First-principles data

| crystal | symmetry | system | method | remark | result |
|---|---|---|---|---|---|
| CaMg6La | P-6m2 | - | GGA-PBEsol | - | volume 27 Å³ per atom |
| ordered Mg$_{0.875}$Cd$_{0.125}$O | Pmmm | on the lattice of Mg7ZnO8 | HSE06+BSE | - | binding energy of the lowest direct exciton 0.950 eV; refractive index at 589 nm with excitons 1.801 |
| NbSi | P2$_1$3 | - | DFT-LDA | doubtful: it includes the strain energy of another functional's geometry | formation energy -0.5 eV per atom |
| MgAl2B2O7 | R32 | - | r²SCAN | - | lowest optical phonon at the zone centre (negative if imaginary) 55.31 cm⁻¹; mean lattice thermal conductivity at 300 K 6.856 W/(m K); lattice thermal conductivity across the c axis at 300 K 6.296 W/(m K); lattice thermal conductivity along the c axis at 300 K 7.978 W/(m K); mean lattice thermal conductivity at 300 K with a single isotope of each element 6.878 W/(m K) |